First-principles data

With DD-PBE0 on HSE06 geometries, we obtain for Nb on the Hf site next to Si on the Hf site in monoclinic hafnium oxide (charge -1, spin 1, about C1 symmetry, nucleus: Hf with 7 O at 2.04 to 2.27 Å, 3.3 Å from the atom with the most spin) (remark: hardly checked against measurements for such a metal; the isotropic part lacks core polarization) an isotropic hyperfine coupling constant of ¹⁷⁷Hf of 3.97 MHz and a dipolar ¹⁷⁷Hf hyperfine coupling constant T (A∥ = a_iso + 2T) of -0.16 MHz.